orthorhombic LiAlHf₂O₆ [Pmm2, #25] by PBE0@PBE -> computed E_g^dir 5.091 eV
orthorhombic CdZn₂O₃ [Imm2, #44] by PBE0@PBE -> computed E_g^dir 2.388 eV
Zn2SnGeO6 [R3] by PW91 -> computed E_g^dir 1.771 eV
trigonal In₄GaAlN₆ [P3m1, #156] by HSE06@PBE -> computed E_g^dir 1.349 eV